Computed values

* Fr₃MoS₄ (space group Pmmn): r²SCAN+rVV10 average QTAIM atomic volume of Fr 42.7 Å^3, average QTAIM atomic volume of Mo 15.2 Å^3, average QTAIM atomic volume of S 35.6 Å^3
* LaCr(AsO₄)₂ (space group P3̄m1): r²SCAN+U average QTAIM atomic volume of La 18.8 Å^3, average QTAIM atomic volume of Cr 7.8 Å^3, average QTAIM atomic volume of As 7.5 Å^3, average QTAIM atomic volume of O 15.3 Å^3
* Ca₃NiCu₂Al₆ (space group R3̄m): DFT (r2SCAN) average QTAIM atomic volume of Ca 13.8 Å^3, average QTAIM atomic volume of Ni 23.0 Å^3, average QTAIM atomic volume of Cu 22.2 Å^3, average QTAIM atomic volume of Al 18.1 Å^3
* BaPtZn2P (space group I4mm): DFT (r2SCAN) average QTAIM atomic volume of Ba 23.7 Å^3, average QTAIM atomic volume of Pt 25.3 Å^3, average QTAIM atomic volume of Zn 14.9 Å^3, average QTAIM atomic volume of P 23.1 Å^3
* YCoGe₂ (space group Cmcm): DFT (r2SCAN) average QTAIM atomic volume of Y 15.6 Å^3, average QTAIM atomic volume of Co 14.3 Å^3, average QTAIM atomic volume of Ge 20.1 Å^3
* CaY₃Co (space group Pm3̄m): DFT (r2SCAN) average QTAIM atomic volume of Ca 20.7 Å^3, average QTAIM atomic volume of Y 29.2 Å^3, average QTAIM atomic volume of Co 45.4 Å^3
* ZrNiRuZn (space group Pmmm): DFT (r2SCAN) average QTAIM atomic volume of Zr 12.4 Å^3, average QTAIM atomic volume of Ni 14.3 Å^3, average QTAIM atomic volume of Ru 18.3 Å^3, average QTAIM atomic volume of Zn 12.9 Å^3
* Ca₅Si₂As₆ (space group Pbam): DFT (r2SCAN) average QTAIM atomic volume of Ca 14.2 Å^3, average QTAIM atomic volume of Si 15.6 Å^3, average QTAIM atomic volume of As 34.5 Å^3
* KNaGdNbO₅ (space group P4/nmm): DFT (r2SCAN) average QTAIM atomic volume of K 19.9 Å^3, average QTAIM atomic volume of Na 8.0 Å^3, average QTAIM atomic volume of Gd 14.3 Å^3, average QTAIM atomic volume of Nb 10.2 Å^3, average QTAIM atomic volume of O 15.8 Å^3
* DySe2 (space group P4/nmm): DFT (r2SCAN) average QTAIM atomic volume of Dy 15.8 Å^3, average QTAIM atomic volume of Se 26.2 Å^3
* Ga2GeSe (space group I-42d): DFT (r2SCAN) average QTAIM atomic volume of Ga 18.6 Å^3, average QTAIM atomic volume of Ge 26.5 Å^3, average QTAIM atomic volume of Se 31.4 Å^3
* TlGaMo₂O₈ (space group P3̄m1): DFT (r2SCAN) average QTAIM atomic volume of Tl 28.1 Å^3, average QTAIM atomic volume of Ga 6.7 Å^3, average QTAIM atomic volume of Mo 11.5 Å^3, average QTAIM atomic volume of O 17.2 Å^3